CoCaF6 (R-3, #148) by r2SCAN+U => electron mass m* in the basal (ab) plane 11 m0, effective electron mass in the c direction 12 m0
IrTl2Br2F4 (C2/m, #12) by r2SCAN+rVV10 => electron effective mass along the b axis 7.6 m0, electron effective mass at 2° from the normal to the ab plane 29 m0, effective mass of electrons at an angle of 2° to the crystallographic a axis 33 m0
NaAsS2 (P2_1/c, #14) by r2SCAN meta-GGA => electron effective mass along the b axis 0.29 m0, electron m* at 6° relative to the c axis 0.98 m0, mn* at 6° to the bc-plane normal 2.7 m0
KRb3Cs2H6 (C2/m, #12) by r2SCAN+rVV10 => electron effective mass along the b axis 0.47 m0, me* (29° from [101]) 0.59 m0, me* (12° from [10−1]) 0.64 m0